We ran PET-MAD-S 1.6 (machine-learned potential) on the (110) surface of Mg3RhAg2 in P4/mmm (11.2 Å film) and found that its E_surf is 1.23 J m⁻².
When an isolated sheet of Nb3VTe8 (niobium vanadium telluride) is calculated with LDA (remark: not the ground state), the workfunction is 4.89 eV.
When an isolated sheet of monoclinic Hf3TaSe4Te4 in Cm (thickness 1 layer) is calculated with r2SCAN+D3(BJ), the energy of cleavage is 0.36 J m⁻².
When a (010) slab of monoclinic K2N2Cl in C2/m (12.6 Å thick layer) is calculated with v2-sregTM, the mean density of states in a window of roughly ±0.2 eV centred on E_F is 0.550 states/eV per atom.
When Ir incorporated on the Se sublattice (site 1 of 2) in gamma-GaSe in R3m (1 in every 14 substituted) is calculated with r2SCAN+rVV10, the ΔE_sub is 3.60 eV.
We ran optB88-vdW on a (100)-oriented slab of intermetallic RhPt5 (about 10 Å thick, with nickel in place of the outermost platinum) and found that its mean density of states in a window of roughly ±0.2 eV centred on E_F is 1.698 states/eV per atom, its spin polarization P close to the Fermi level is -24.86 % and its largest local magnetic moment (spin contribution) is 0.877 Bohr magnetons.
When the (110) surface of TiMn2Al in Fm-3m (10.4 Å film) is calculated with PBEsol (remark: doubtful), the workfunction is 4.67 eV.
When Fe incorporated on the Rh sublattice in tetragonal intermetallic RhAl3 in P42/mnm (1 in every 8 substituted) is calculated with LAK, the mean density of states in a window of roughly ±0.4 eV centred on E_F is 0.251 states/eV per atom.
We ran HSE06 on a (110) slab of tetragonal MgLaSi2 (magnesium lanthanum silicide) in I41/amd (7.6 Å thick layer) and found that its workfunction is 3.63 eV.
We ran DD-RSH-CAM on rhombohedral LiLa2FeO6 (lithium lanthanum iron oxide) in R-3 (remark: not the ground state) and found that its computed largest eigenvalue gap in the neighborhood of the Fermi level is 1.892 eV, its computed HOMO-LUMO energy gap ΔE_HL is 1.892 eV and its largest local magnetic moment (spin contribution) is 3.447 Bohr magnetons.
We ran HSE06 on a neutral Ag vacancy in SrPdAg4 in F-43m (24-atom cell, from the pure elements) (remark: doubtful: it includes the strain energy of another functional's geometry) and found that its formation energy E_f is 0.57 eV.
When a neutral Cu-on-S antisite in a sheet of Cu2CrS4 (28-atom cell) is calculated with vdW-DF2 (remark: doubtful), the workfunction is 5.20 eV.
When cubic intermetallic CoSn in Pm-3m is calculated with r²SCAN, the magnetization M is 0.48 μ_B/atom.
We ran r²SCAN on a (100) slab of tetragonal intermetallic Ti5Au2Al in I4/mmm (8.0 Å thick layer) and found that its computed band-gap energy is 0.00 eV.
When cubic In4Sn4BiSb3 (indium tin bismuth antimonide) in P-43m is calculated with rMS-RPBEl, the formation enthalpy is 0.11 eV per atom.
When a sheet of Hf3Ti2Se10 in C2/m (1 layer) is calculated with PET-OMAD-S (machine-learned potential) (remark: doubtful: it includes the strain energy of another functional's geometry), the formation enthalpy is -1.22 eV per atom.
We ran r²SCAN on rhombohedral intermetallic Mg5Zn in R32 (remark: doubtful) and found that its mean density of states in a window of roughly ±0.4 eV centred on E_F is 0.303 states/eV per atom.
We ran HISS on a (100) slab of orthorhombic KSnBr3 (potassium tin bromide) in Cmcm (6.4 Å thick layer) and found that its E_vac − E_VBM is 4.79 eV.
We ran HISS on neutral C at an interstitial site in tetragonal SrMoNiP2 (strontium molybdenum nickel phosphide) in I-4m2 (25 atoms per supercell) and found that its mean density of states in a window of roughly ±0.4 eV centred on E_F is 0.283 states/eV per atom.
We ran vdW-DF-cx on Au incorporated on the Ru sublattice (4-fold site) in hexagonal MgRu6As4 (magnesium ruthenium arsenide) in P-6m2 (1 in every 18 substituted) (remark: doubtful: it includes the strain energy of another functional's geometry) and found that its ΔE_sub is 0.56 eV.
When orthorhombic CuBiO3 (copper bismuth oxide) in Pnma is calculated with HISS (remark: doubtful), the computed band-gap energy is 0.51 eV.
When rhombohedral NbV2C2 (niobium vanadium carbide) in R-3m is calculated with HSE06, the computed band-gap energy is 0.00 eV.
When a (010) slab of orthorhombic NbCoAs (niobium cobalt arsenide) in Pnma (3.7 Å thick layer) is calculated with r²SCAN, the E_surf is 1.81 J m⁻².
We ran r²SCAN on Ga incorporated on the Al sublattice in cubic La6Al2NO in Fm-3m (1 in every 8 substituted) and found that its mean density of states in a window of roughly ±0.4 eV centred on E_F is 0.527 states/eV per atom.
We ran r²SCAN on a neutral vacant Cu site in rhombohedral Cs2RbK2CuSb2 in R-3m (32-atom cell, μ_i = μ_i(pure element)) and found that its formation energy E_f is 0.64 eV.
When neutral O at an interstitial site in rhombohedral ZrNb5N6 (zirconium niobium nitride) in R32 (48 atoms per supercell) is calculated with mBEEF, the mean density of states in a window of roughly ±0.4 eV centred on E_F is 0.283 states/eV per atom.
When a (001) slab of orthorhombic LiO (lithium oxide) in Pnma (12.3 Å thick layer) is calculated with LDA, the CBM depth below vacuum is 2.69 eV.
We ran PBEsol on tetragonal intermetallic IrNiCuGa3 in P4mm and found that its mean density of states in a window of roughly ±0.4 eV centred on E_F is 0.320 states/eV per atom.
We ran HSE12 on a (010)-oriented slab of intermetallic Ta3Al (ca. 10 Å thick, in the ordered crystal's own setting, outermost Al sites occupied by Si) and found that its workfunction is 4.31 eV.
When a (10-10) slab of hexagonal intermetallic Ti2TaZn6 in P6/mmm (12.6 Å thick layer) is calculated with PBEsol, the computed band-gap energy is 0.00 eV.
When a (11-20)-oriented slab of MgHfAs2 (magnesium hafnium arsenide) (ca. 8 Å thick, in the ordered crystal's own setting, outermost As sites occupied by Bi) is calculated with TASK, the computed band-gap energy is 0.00 eV.
We ran optB88-vdW on monoclinic intermetallic Sr3YPd4 in Cm and found that its mean density of states in a window of roughly ±0.4 eV centred on E_F is 0.409 states/eV per atom.